Computed values

formula, space group, system, method, remark, result
YRh2Zn2, P4/mbm, -, r2SCAN, -, lattice parameter along the a axis 7.220 angstrom; length of lattice vector c 3.065 angstrom; ρ_calc 8.844 g/cm3; mean nearest-neighbour distance 2.588 angstrom; shortest interatomic distance 2.441 angstrom
Ca2Ag6Zn(0001) surface, "P-3m1, No. 164", thickness t = 12.1 Å, PET-MAD-S 1.6 (machine-learned potential), -, specific surface energy 0.69 J m⁻²
Ti8PdNi3, "P4/mmm, No. 123", "neutral vacancy on the Ni sublattice (site 2 of 2), 48-atom cell, chemical potentials of the pure elements", PBEsol, -, formation enthalpy 1.79 eV
Mg5PdAg4, "P4/mmm, No. 123", -, PET-MAD-S 1.6 (machine-learned potential), -, heat of formation -0.32 eV/atom
Ag2In2SiS6, "Cc, No. 9", "Al replacing Si, substitution level 1/4", SG4, doubtful: it includes the strain energy of another functional's geometry, substitutional energy 0.46 eV
NbRuCo, -, "film, in (11-20) orientation,, ~8 Å thick, outermost Co replaced by Cu", HSE06, -, mean density of states in a window of roughly ±0.2 eV centred on E_F 0.601 states/eV per atom
Au2Ga2Sn(0001) surface, "P63/mmc, No. 194", thickness t = 6.4 Å, r2SCAN+SOC, -, specific surface energy 0.82 J m⁻²
Mg2MnI6, -, "neutral vacancy on the Mn sublattice in a sheet, calculated in a cell of 36 atoms", r2SCAN+rVV10, -, total spin moment m_s of the cell 13 Bohr magnetons; highest spin moment of any atom 4.485 Bohr magnetons
La5Ag3(110) surface, "P4/mmm, No. 123", thickness t = 8.0 Å, HSE06, -, mean density of states in a window of roughly ±0.2 eV centred on E_F 0.759 states/eV per atom
Ca2LaTaO6, "C2/m, No. 12", -, HISS, -, calculated minimum direct band gap 5.960 eV
V3Pd2, "I4/mmm, No. 139", -, LDA, -, mean density of states in a window of roughly ±0.4 eV centred on E_F 0.903 states/eV per atom
Ca3VN3(001) surface, "Cmcm, No. 63", thickness t = 7.5 Å, PBEsol, -, E_vac − E_CBM 2.89 eV
PdCu6, "R-3m, No. 166", "neutral Pd-on-Cu antisite defect (site 3 of 3), 28-atom host supercell, Cu-rich regime", PBEsol, -, formation enthalpy -0.28 eV
Sc2Zn3In3, "Pmmm, No. 47", "Nb replacing Sc, substitution level 1/8", vdW-DF3-opt1, doubtful: it includes the strain energy of another functional's geometry, substitutional energy 1.04 eV
Ta3Pt4, "I4/mmm, No. 139", -, r2SCAN+SOC, doubtful: it includes the strain energy of another functional's geometry, heat of formation -0.71 eV/atom
HfZrAu2Ge4, "P4mm, No. 99", "neutral vacancy on the Hf sublattice, 32-atom cell, chemical potentials of the pure elements", r2SCAN, -, formation enthalpy 2.97 eV